transition-state theory on RPBE//r2SCAN+rVV10 predicts that the reaction Si-H* + PCl3 → Si-PCl2* + HCl (ligand exchange on a hydrogen-ended surface) on dimerized silicon (100)-(2×1) with one Si–H bond per dimer atom (periodic cell with a 1.18 nm² cross section) (remark: not checked against measurements; a lower path may exist) has a log10 of the number of barrier crossings per second per free site from the gas at 1 Torr and 100 °C of -27.6, a log10 of the number of barrier crossings per second per free site from the gas at 1 Torr and 200 °C of -21.4, a log10 of the number of barrier crossings per second per free site from the gas at 1 Torr and 300 °C of -17.3 and a log10 of the number of barrier crossings per second per free site from the gas at 1 Torr and 400 °C of -14.4.
transition-state theory on RPBE//r2SCAN+rVV10 predicts that the ligand transfer F* + HCOOH → HCOO* + HF, which hands HCOO to a top Si atom (originally bonded to 3 O and 1 F) on a-SiO2 with 4.1 F/nm² (lateral cell area of 1.45 nm²) (remark: r2SCAN+rVV10 missed its lab check on barriers; one patch of a glass that a learned potential made; the surface is metastable, as it has a lower form) has a common logarithm of the reaction frequency per free site in s⁻¹ at 150 °C, gas supplied at 1 Torr of -13.0, a common logarithm of the reaction frequency per free site in s⁻¹ at 250 °C, gas supplied at 1 Torr of -10.4 and a common logarithm of the reaction frequency per free site in s⁻¹ at 350 °C, gas supplied at 1 Torr of -8.6.